zinc-blende BP (space group F-43m), interstitial Li, charge +1, no free-carrier scattering, 1e20 defects/cm³ / PBEsol (partly with r2SCAN force constants) + T-matrix and Boltzmann transport (remark: the same calculation in r2SCAN missed its lab check on dopants that give free carriers) / mean phonon-defect scattering rate from the force-constant change alone (1.5 THz) 0.0074 ns⁻¹ / mean phonon-defect scattering rate from the force-constant change alone (2 THz) 0.024 ns⁻¹ / mean phonon-defect scattering rate from the force-constant change alone (3 THz) 0.13 ns⁻¹ / mean phonon-defect scattering rate from the force-constant change alone (4 THz) 0.47 ns⁻¹ / mean phonon-defect scattering rate from the force-constant change alone (6 THz) 5.3 ns⁻¹ / mean phonon-defect scattering rate from the force-constant change alone (8 THz) 31 ns⁻¹
electron-impact dissociative attachment of SbCl<sub>3</sub>(PH<sub>3</sub>) gas forming SbCl<sub>2</sub>(PH<sub>3</sub>) and Cl⁻ / PBE0-D3(BJ)//ωB97X-D3(BJ) (remark: not checked against measurements) / thermochemical threshold energy at 0 K -0.14 eV
Si(111) surface with each topmost Si atom bonded to one H atom, etch step (*Si)GeH2(OH) → *SiH + GeH(OH)(g) (GeH(OH) leaving), periodic slab with a lateral area of 1.15 nm² / HSE06-D3(BJ)//r2SCAN+rVV10 with a ωB97M-V cluster correction (remark: r2SCAN+rVV10 missed its lab check on desorption) / reaction energy (to the separated products) 1.35 eV / desorption energy of the gaseous product 0.35 eV
a-HfO<sub>2</sub> slab with 6.7 surface OH per nm², reaction O-[C3H9Si]* + HfCpCl3 → O-Hf(C5H5)Cl2* + [C3H9Si]Cl (HfCpCl3 = trichloro(cyclopentadienyl)hafnium) at a full inhibitor layer of (dimethylamino)trimethylsilane (bound by SiMe3(NMe2) + H* → SiC3H9* + C2H7N; 2.5 per nm²), lateral cell area: 1.19 nm² / rev-vdW-DF2//r2SCAN+rVV10 (remark: not checked against measurements; from a constrained structure, not a true saddle; one patch of a glass that a learned potential made; the products lie above the transition state) / transition-state energy (relative to the separated reactants) 0.26 eV
BuOH adsorbed on 4H-SiC(0001), with one OH on each top Si atom, associative (non-dissociative) adsorption at 1.02 nm⁻² / r2SCAN+rVV10 (remark: not checked against measurements; an idealized termination) / adsorption energy (negative if bound) -0.68 eV
YSi (space group Cmcm), Y on Si's site / LAK + defect scattering theory (remark: not checked against measurements) / residual resistivity in the dilute limit (averaged over directions) 111 μΩ cm per at.%
oxygen vacancy in amorphous In–Ga–O (In:Ga = 1:1), 180-atom cell, configuration 6 / HISS (remark: a learned potential made the glass; not checked against measurements) / long-range migration barrier from the deepest site (charge +2) 1.72 eV
dangling bond on a Si atom with two Si-Ge bonds and one Si-O bond near the interface of a HfO<sub>2</sub>/SiO<sub>2</sub> gate stack on Si<sub>0.75</sub>Ge<sub>0.25</sub>(001) pseudomorphically strained to Si, 0.4 Å into the Si0.75Ge0.25 from interface 4, the lower (001) face of Si0.75Ge0.25 against SiO2, total charge 0, reaction: Si• + H2O → Si-OH + H / HISS (remark: one path at one site in one model; the molecule starts bonded to another atom; the released atom ends up bonded, not free; more than one step, with one saddle converged; not checked against measurements) / forward barrier 1.96 eV
oxidation of the Ge–Ge bond in the Ge model cluster GeH(GeH<sub>3</sub>)F-GeH<sub>3</sub> by aqueous H<sub>2</sub>O<sub>2</sub>, 3 additional explicit water molecules, 1 M etchant, stepwise oxidation / PBE0-D3(BJ)/SMD//B3LYP-D4 (remark: this method missed its lab check; in ωB97M-V/SMD it lies below a neighboring minimum, so is no barrier from that side) / Gibbs energy of the first transition state relative to the separated reactants (Ge-O forms and 2 H transfers, 25 °C) 64.6 kJ/mol
glassy InGaZnO<sub>4</sub>, In atom (neighbours O at 2.10, 2.11, 2.18, 2.20 and 2.20 Å; nearest metal Zn at 3.28 Å), pristine, quenched model 1 / LAK ΔSCF on r2SCAN geometries (remark: not checked against measurements; a learned potential made the glass) / core-level In 3d binding-energy shift (relative to its element's mean in the defect-free film) 0.53 eV
a-Si<sub>3</sub>N<sub>4</sub> with 4.3 NH<sub>2</sub>/nm² and 4.3 NH/nm², HfI4 adsorbed on a full inhibitor layer of butanal (bound by butanal → C4H8O*; 0.9 per nm²), lateral cell area: 1.16 nm² / HSE06-D3(BJ)//r2SCAN+rVV10 (remark: not checked against measurements; one patch of a glass that a learned potential made; the slab has a lower form) / molecular adsorption energy (negative if bound) -2.35 eV
TaP (space group I41md), free-standing 0.78 nm diameter [100] nanowire, 10 atoms per repeat, as Ta5P5, 300 K, current along the wire / PBEsol + non-self-consistent spin-orbit coupling on rescaled r2SCAN geometries (remark: not checked against measurements; very sensitive to the Fermi level) / ballistic conductance (Fermi level shifted by -0.2 eV) 4.13 G₀ / ballistic conductance (Fermi level shifted by -0.1 eV) 2.50 G₀ / ballistic conductance (Fermi level shifted by +0.1 eV) 3.78 G₀ / ballistic conductance (Fermi level shifted by +0.2 eV) 3.98 G₀
antiparallel bilayer of CdI2-type PbCl2 on InSe in AbbA AcB stacking, stacking listed bottom to top, anions in uppercase, layers strained to a common in-plane lattice constant / HSE06-D3(BJ) on r2SCAN+rVV10 geometries (remark: not checked against measurements) / electrostatic potential step (vacuum above minus below) 24.8 mV
gas-phase dissociative electron attachment e⁻ + C2HF3 → CHF=CF + F⁻, parent molecule: trifluoroethylene / B2GP-PLYP-D3(BJ)//ωB97X-D3(BJ) (remark: not checked against measurements) / thermochemical threshold energy at 0 K 2.06 eV
rutile SnO2 (space group P42/mnm), interstitial W / r2SCAN with HSE06 band edges (remark: a lower state may be missing; an unsure finite-size correction; the guest may have taken a host atom's site; such peaks were too low in GaN) / emission peak if radiative (electron capture at charge +6) 1.01 eV
polar orthorhombic Hf<sub>0.5</sub>Zr<sub>0.5</sub>O<sub>2</sub> (space group 29) with a cation-site Ge fraction of 6.25%, ε = 0% (biaxial), (111) film, Hf<sub>15</sub>Zr<sub>15</sub>Ge<sub>2</sub>O<sub>64</sub> SQS supercell, uniform P reversal, oxygen moving across the cation planes via a Pbcm structure / HSE06 on r2SCAN+rVV10 geometries (remark: not checked against measurements) / switching barrier 200.2 meV per formula unit
the aqueous cleavage of the Si-O bond of Si(OH)3-OSiH3 (a cluster model of SiO2) by water (helped by NH4⁺), 3 further explicit waters, etchant at 1 mol/L, associative path / ωB97M-V/SMD//B3LYP-D4 (remark: this method missed its lab check) / electronic energy of the reactant complex relative to the separated reactants -50.5 kJ/mol / electronic energy of the first transition state relative to the separated reactants (Si-O forms and H transfer) 6.3 kJ/mol / electronic energy of the first intermediate relative to the separated reactants (adduct) 6.2 kJ/mol / electronic energy of the second transition state relative to the separated reactants (H transfer) 15.2 kJ/mol / electronic energy of the second intermediate relative to the separated reactants (adduct) 2.2 kJ/mol / electronic energy of the third transition state relative to the separated reactants (Si-O breaks) 3.3 kJ/mol
hydrogen ad-atom on a single freestanding sheet of 2H-phase MoTe<sub>2</sub> / rev-vdW-DF2 (remark: the same atoms are lower as another defect; not checked against measurements) / formation energy when neutral (from H2 gas) 1.59 eV
180°-twisted PtS<sub>2</sub> bilayer with AbC AcB stacking, under a normal load of 8 GPa, stacking sequence read from the bottom, uppercase = anion / HSE06 on r2SCAN+rVV10 geometries (remark: not checked against measurements) / mean electrostatic potential at the upper layer's atoms minus the lower's 188.2 mV
the gas-phase dissociation MoO2Cl2(py)⁻ → MoO2Cl(py) + Cl⁻, py: pyridine / ωB97M-V//ωB97X-D3(BJ) (remark: not checked against measurements) / dissociation energy at 0 K 1.90 eV
amorphous SiO<sub>2</sub> with Si-bound CH<sub>3</sub> groups at an areal density of 4.1 nm⁻², reaction Ru(tmm)(CO)3 → Ru(tmm)(CO)2* + CO (Ru(tmm)(CO)3 = tricarbonyl(trimethylenemethane)ruthenium), cell footprint 1.45 nm², gas pressure set to 10 Pa / transition-state theory on optB88-vdW//r2SCAN+rVV10 (remark: r2SCAN+rVV10 missed its lab check on sticking probabilities; may include the release of crowding strain; one patch of a glass that a learned potential made; the saddle may be that of another motion; the slab may have a lower form) / Arrhenius activation energy of the reaction from the adsorbed state (250 °C) 1.74 eV / log10 of the rate constant of the reaction from the adsorbed state in s⁻¹ (250 °C) -1.9 / log10 of the reverse rate constant in s⁻¹ (250 °C) 9.3 / log10 of the reaction probability per collision (250 °C) -12.9
gaseous tetraethoxotitanium (Ti(OEt)4), C atom (bonded to 3 H and C; one of 4 alike), isolated molecule / HSE06 ΔSCF on r2SCAN+rVV10 geometries / core-level C 1s binding energy (from the vacuum level, calibrated to one measured line) 290.43 eV / core-level C 1s binding-energy shift (relative to C bonded to 4 H in gaseous CH4) -0.41 eV
gas-phase dissociative electron attachment e⁻ + AlMe(OtBu) → Al(OtBu) + CH3⁻ / B2GP-PLYP-D3(BJ)//ωB97X-D3(BJ) (remark: not checked against measurements) / thermochemical threshold energy at 0 K 1.38 eV
bismuth iridate pyrochlore, at the r2SCAN equilibrium geometry / HSE06 + Boltzmann transport with a constant mean free path (remark: not checked against measurements) / transverse orbital magnetoresistance Δρ/ρ (averaged over three axes, with field times mean free path at 100 T nm) 1.4 % / transverse orbital magnetoresistance Δρ/ρ (averaged over three axes, with field times mean free path at 1000 T nm) 16 % / longitudinal orbital magnetoresistance Δρ/ρ (averaged over three axes, with field times mean free path at 100 T nm) 0.28 % / longitudinal orbital magnetoresistance Δρ/ρ (averaged over three axes, with field times mean free path at 1000 T nm) 6.1 %
F-43m 3C-SiC with P impurities filling 3.12% of the C sites (N_P = 1.5×10²¹ cm⁻³), periodically doped with neutral impurities, r2SCAN cell parameters from before doping, excluding SOC / r²SCAN (remark: the same calculation in HSE06 missed its lab check) / Fermi level above the valence band edge 2.231 eV / optical effective mass of the electrons 0.372 m_e / unscreened plasma energy 2.37 eV
gaseous AlMe2(OMe), name: methoxodimethylaluminium / PBE0-D3(BJ)//ωB97X-D3(BJ) (remark: not checked against measurements; the ion is at best metastable) / adiabatic electron affinity 0.00 eV / anion vertical detachment energy 0.77 eV
loss of one H atom from adsorbed CH<sub>3</sub>CH(CH<sub>3</sub>)CH(CH<sub>3</sub>)CH<sub>3</sub> to the Ru(0001) surface, leaving CH<sub>3</sub>CH(CH<sub>3</sub>)C(CH<sub>3</sub>)CH<sub>3</sub>* and H* / RPBE//rev-vdW-DF2 (remark: not checked against measurements) / reaction energy (each species adsorbed separately) 0.73 eV
Nb4CuSi (space group P4/mcc), r2SCAN structure / LAK / mean Fermi velocity 3.02 ×10⁵ m/s
alpha-germanium monoselenide, Cl<sub>Se</sub> center, Δμ<sub>i</sub> = 0 for all elements, relative to the elemental phases / HSE06 (remark: not checked against measurements) / formation energy with Fermi level in mid gap 0.05 eV / most stable charge with Fermi level in mid gap 1 e / formation energy with Fermi level at valence band top (charge +1) -0.63 eV / formation energy with Fermi level at valence band top (charge -1) 1.86 eV
the gas-phase reaction GeMe3(NMe2) → GeHMe3 + MeN=CH2 / PBE0-D3(BJ) / magnitude of the transition state's imaginary frequency 774 cm-1 / C-H distance in the transition state (breaking bond) 2.070 Å / Ge-N distance in the transition state (breaking bond) 1.997 Å / Ge-H distance in the transition state (forming bond) 2.006 Å
5-layer stack of BN in Ab Ca Ab Ca Ab stacking, anion positions in capital letters, lowest atomic plane first / HSE06-D3(BJ) on r2SCAN+rVV10 geometries (remark: not checked against measurements) / electrostatic potential step (vacuum above minus below) 0.0 mV / out-of-plane 2D polarization (positive upward) 0.000 pC/m
the aqueous equilibrium [Si(OH)4] + C2H4O3 ⇌ [Si(C2H2O3)(OH)2(H2O)] + H2O, ligand, in any protonation state: glycolate / ωB97M-V/SMD//B3LYP-D4 with 12 explicit outer waters plus a DLPNO-CCSD(T) correction found without them (remark: not checked against measurements, and ωB97M-V/SMD's mean absolute error on binding constants is 1.8 log units) / log10 of the equilibrium constant at 25 °C -0.3